Simulation summary

r²SCAN gives Heᵢ in Sn₄ZnPt₅Pd₄Sc₅ in R3m, #160 (remark: in a cell of 19 atoms) a binding energy E_b of one inserted He atom of -0.91 eV and a relaxation volume of one He interstitial of 4.7 Å³.
r²SCAN gives CrB-type ZrSi(010) (remark: on (010), nearest to Zr) a dissociative chemisorption energy of CH₄ with fragments on neighbouring sites at the r²SCAN level of -0.20 eV.